DFT results

HSE06 run on rhombohedral Bi2Te3 in R-3m, Sr on Bi's site finished: distance from the Sr atom to its nearest neighbour, Te (charge -1) = 3.27 Å, displacement of the Sr atom from the lattice site (charge -1) = 0.05 Å